According to PBEsol, randomly distributed N interstitials in cubic AlNi in Pm-3m, #221 (c = 2.8/100 per lattice site) has a density of states at the Fermi level of 0.38 states/(eV atom).
At the PBEsol + non-self-consistent spin-orbit coupling on rescaled r²SCAN geometries level, a freestanding 1.34 nm thick membrane with (110) surface orientation, made of cubic Mo in Im-3m, #229 (6 ML thick) shows a density of states at the Fermi level of 0.779 states/(eV atom).
According to LDA on PBEsol geometries, randomly distributed Pd vacancies in trigonal Al3Pd2 in P-3m1, #164 (6.0 defects per 100 lattice sites, i.e. 15% of the Pd sublattice) has a density of states at the Fermi level of 0.28 states/(eV atom).
According to r2SCAN, a freestanding 0.57-nm-diameter nanowire oriented along the [110] direction of cubic AlRu in Pm-3m, #221 (Al4Ru4 per period, 8 atoms in total) (remark: magnetic here, unlike the bulk, perhaps spuriously; functionals differ widely on its moments; its moments gain little, and may vanish with more k-points) has a density of states at the Fermi level of 0.619 states/(eV atom).
According to PBEsol, Sc20Al80 in the amorphous state (melt-and-quench method) (remark: a learned potential made the glass) has a density of states at the Fermi level of 0.51 states/(eV atom).
At the RPBE on rescaled r²SCAN geometries level, a freestanding 0.66 nm thick membrane with (112) surface orientation, made of tetragonal NbP in I41md, #109 (asymmetric slab of 6 atomic layers, Nb-terminated top surface) (remark: functionals differ widely on its moments) shows a density of states at the Fermi level of 0.894 states/(eV atom).
At the LDA on PBEsol geometries level, antisite mixing between the sublattices of cubic CoSi in P213, #198 (long-range order parameter 0.50, where 1 is ordered and 0 random, begun with parallel moments) (remark: the lattice partly rebuilt itself on relaxing; a cell changed shape, which a film might not allow; not fully relaxed) shows a density of states at the Fermi level of 0.57 states/(eV atom) and an energy above the perfect crystal of 0.318 eV/atom.
According to LDA on PBEsol geometries, Si randomly substituted for Pt in tetragonal Pt2Si in I4/mmm, #139 (6.1 defects per 100 lattice sites, i.e. 9% of the Pt sublattice) (remark: even the perfect host changes shape in PBEsol, so it may not keep this structure; many defects may have changed form on relaxing; a cell changed shape, which a film might not allow) has a density of states at the Fermi level of 0.35 states/(eV atom).
According to PBEsol + non-self-consistent spin-orbit coupling on rescaled r²SCAN geometries, a freestanding 0.48-nm-diameter nanowire oriented along the [0001] direction of hexagonal MoP in P-6m2, #187 (Mo2P2 per period, 4 atoms in total) (remark: partly reconstructed from the ideal cut) has a density of states at the Fermi level (broadened, with the Fermi level inside its gap) of 0.0036 states/(eV atom).
According to LDA on PBEsol geometries, randomly placed interstitial O atoms in MoSi2 in I4/mmm (3.2 per 100 lattice sites) has a density of states at the Fermi level of 0.090 states/(eV atom).
At the RPBE on rescaled r²SCAN geometries level, a freestanding 1.32-nm-diameter nanowire oriented along the [010] direction of orthorhombic TiSi2 in Fddd, #70 (a shortest and c longest, Ti27Si54 per period, 81 atoms in total) (remark: partly reconstructed from the ideal cut) shows a density of states at the Fermi level of 0.487 states/(eV atom).
According to r2SCAN, a free-standing 0.45 nm diameter [001] nanowire of Ru2Si in Pnma (9 atoms per repeat, as Ru6Si3) (remark: partly reconstructed from the ideal cut; magnetic here, unlike the bulk, perhaps spuriously; a lower magnetic state may have been missed) has a density of states at the Fermi level (broadened, with the Fermi level inside its gap) of 0.105 states/(eV atom).